crystal	system	functional	remark	result
single N-for-O substitution in an amorphous InGaZnO4 model obtained by cooling at 3 K ps⁻¹	-	r²SCAN	a learned potential made the glass; not checked against measurements, and a related check on crystals missed; a single hole may be bound too weakly	spread (1σ) of the +1/0 defect transition level over sites 0.29 eV; spread (1σ) of the 0/-1 defect transition level over sites 0.31 eV; standard deviation σ of the site-resolved (+1/0) charge-state transition levels referenced to the valence-band maximum 0.28 eV; standard deviation σ of the site-resolved (0/-1) charge-state transition levels referenced to the valence-band maximum 0.33 eV
non-crystalline In–Ga–Zn oxide with [In]:[Ga]:[Zn] = 1:1:4	O atom (neighbours Zn at 1.91 Å (which has 3 O), Zn at 1.97 Å (4 O), Zn at 2.01 Å (4 O), Zn at 2.03 Å (3 O); 2.7 Å from the defect) at an O vacancy (charge +1; the missing O was bonded to 4 Zn; nearest metals Zn at 1.9 Å, Zn at 2.1 Å, Zn at 2.3 Å, Zn at 3.1 Å and In at 3.5 Å)	HSE06 on r2SCAN geometries	a learned potential made the glass; this form is never the stable one in HSE06	s-orbital spin population in the atom's PAW sphere 0.011 electrons; p contribution to the atom's net spin in its projector augmented-wave (PAW) sphere 0.083 electrons
GaAs (F-43m) with 6.25% of the As atoms replaced by Te (1.4×10²¹ cm⁻³)	periodically repeated neutral dopants, lattice constants fixed at the undoped r2SCAN values, no SOC	r²SCAN	not checked against measurements	EF − EC (rigid-band approximation, undoped host at the same electron concentration) 0.879 eV; rigid-band density of states at the Fermi level of the undoped host at the same electron concentration 7.6e+21 per eV per cm³
isolated neutral Kr–Hf atom pair	lowest state found, impact parameter b = 0, vs. Ecm	scalar-relativistic Hartree-Fock	not checked against measurements	r_min(E = 300 eV) 0.929 Å; r_min(E = 1000 eV) 0.681 Å; r_min(E = 3000 eV) 0.503 Å
w-GaN:Lu with Lu at 8.33% of cation sites	(0001)-oriented film at 0% biaxial strain, single Ga44Lu4N48 special quasirandom structure	r2SCAN+rVV10	-	ECN of Ga 4.0; average bond length of Ga 1.951 Å; ECN of Lu 4.0; average bond length of Lu 2.144 Å; ECN of N 3.9; average bond length of N 1.959 Å
Si2Cl6 on the mixed cobalt/silicon-terminated CoSi (100) surface	-	detailed balance with unit sticking on r2SCAN+rVV10//rev-vdW-DF2	the same calculation in rev-vdW-DF2 missed its lab check on binding energies; some starts fell apart, so it may be short-lived; the slab's lower magnetic state isn't used	lg(k_des/s⁻¹) at T = 200 °C -1.4; lg(k_des/s⁻¹) at T = 300 °C 1.9; lg(k_des/s⁻¹) at T = 400 °C 4.2
tetragonal (P42/nmc) HfO2 with Al on 6.25% of the cation sites and P on 6.25% of the cation sites	stress-free, one quasi-random Hf28Al2P2O64 cell	LDA	the same calculation in r2SCAN+rVV10 missed its lab check; the tetragonal cell is distorted, and is tetragonal only on average	mean strain-clamped static permittivity, electronic plus ionic 28.5; smallest eigenvalue of the static εr tensor at zero strain change 19.0; median principal value of the static relative permittivity tensor, constant strain 29.2; maximum principal static dielectric constant, strain-clamped 37.1
non-crystalline In–Ga–Zn oxide with [In]:[Ga]:[Zn] = 1:1:2	In atom (bonded to 5 O; 3.28 Å from the defect) at interstitial H (charge +1; as a hydroxyl; nearest metals Ga at 2.4 Å, Ga at 2.6 Å, In at 2.8 Å, Zn at 3.1 Å and In at 3.3 Å)	HSE06 on r2SCAN geometries	such values missed their lab check, which had only other elements; a learned potential made the glass	¹¹⁵In NMR quadrupolar coupling parameter C_Q -133 MHz
gaseous tBuCHO	name: 2,2-dimethylpropanal	ωB97M-V//ωB97X-D3(BJ)	-	O 2p weight in the hole orbital created by vertical ionization 63 %; C 2p weight in the hole orbital created by vertical ionization 21 %; H 1s weight in the hole orbital created by vertical ionization 14 %; RMS radius of the orbital vacated by vertical ionization 1.6 Å
Er-doped, O-deficient tetragonal Hf0.5Zr0.5O2 (P42/nmc) with Er on 12.5% of cation sites and compensating vacancies on 3.12% of O sites	zero stress, one Hf14Zr14Er4O62 special quasirandom structure (SQS)	r2SCAN+rVV10	not checked against measurements	average ion-clamped dielectric constant ε∞ 4.81
gaseous Ru(NH2)⁻	triplet, anion of: amidoruthenium	B2GP-PLYP-D3(BJ)//ωB97X-D3(BJ)	the singlet is spin-contaminated, so the true gap is probably about twice this; a ground state's spin is unsure	singlet–triplet electronic energy gap (ES − ET) 0.51 eV
Ru(dmbd) adsorbed on Al-terminated RuAl(100)	dmbd: 2,3-dimethylbutadiene	rev-vdW-DF2	-	minimum adsorbate–surface Ru–Al distance 2.42 Å; d_min(Ru_ads-Ru_surf) 2.83 Å; largest Ru-C bond length inside the adsorbate 2.21 Å; maximum C–C bond distance in the adsorbate 1.51 Å
am-Ga2O3	108 O atoms, quenched, defect-free, sample ID 1	r²SCAN	not checked against measurements; a learned potential made the glass	standard deviation of per-atom O 1s binding-energy shifts in the initial-state approximation 0.37 eV; minimum initial-state O 1s binding energy shift relative to the mean -0.87 eV; most positive initial-state O 1s chemical shift from the average binding energy of these oxygen atoms 0.75 eV
reaction Ta(N(CH3)2)2(NH2)* + H* → Ta(N(CH3)2)(NH2)* + HN(CH3)2* on N-terminated ε-TaN(10-11)	-	rev-vdW-DF2	the saddle is only one stage's, and another may be higher; DFT didn't follow the whole path	Ta-N bond length in the transition state (breaking bond) 2.78 Å; d(N–H) at the transition state for the incipient bond 1.05 Å; imaginary frequency of the transition state (magnitude, rigid slab) 172 cm-1; net QTAIM charge on the adsorbate in the transition state 0.21 e; ΔE_ZPE‡ for the forward reaction 0.09 eV
gaseous Ta(OH)2	name: dihydroxotantalum	ωB97X-D3(BJ)	a ground state's spin is unsure	zero-point vibrational energy 0.707 eV; lowest vibrational frequency in the harmonic approximation 38 cm-1; highest harmonic frequency ω_max 4021 cm-1
gas-phase ligand exchange Cu(iPr-amd) + AlCl3 → CuCl + Al(iPr-amd)Cl2	iPr-amd: N,N'-diisopropylacetamidinate	r2SCAN-D4//ωB97X-D3(BJ)	not checked against measurements	H(TS) − ΣH(isolated starting reactants) at 298 K for step 2 of 2 on the singlet path -235.5 kJ mol⁻¹